DFT results

When rock-salt LaS (Fm-3m) is calculated with PBEsol (remark: without LO-TO splitting), the highest-frequency Γ mode without LO–TO splitting is 268 cm⁻¹. When CuGaTi2O6 (R3) is calculated with PBE, the Hill-averaged shear modulus G_H is 57.98 GPa, the polycrystalline Young's modulus (Hill) is 156.0 GPa, the elastic stiffness constant C11 is 298.7 GPa, the elastic stiffness constant C12 is 154.9 GPa and the elastic stiffness constant C13 is 95.83 GPa. When a freestanding sheet of Sb₂OSe₂ is calculated with optB88-vdW, the work function is 4.7 eV. Experimentally, SiO2 (phase not stated) has a band gap of 9.0 eV (indirect). When β-quartz silicon(IV) oxide is calculated with HSE06, the computed band gap is 7.4 eV. When Cd₆Se₅Te (No. 156) is calculated with PBE, the ΔH_f is -0.6 eV/atom. We ran PET-MAD-S 1.6 (machine-learned potential) on Pb₄Sn₃S₅Se₂ (No. 160) (-3% equibiaxial strain in (0001), other strain components zero) and found that its energy relative to the unstrained structure is 18.44 meV per atom and its ⟨σ_∥⟩ (tension positive) is -3.897 GPa. We ran PBEsol on TiVO₃ (No. 161) and found that its net magnetic moment μ is 0.3 Bohr magnetons per atom. When GaAl₂P₃ (No. 156) is calculated with LDA, the harmonic mean of the directional hole effective masses is 0.286 m_e.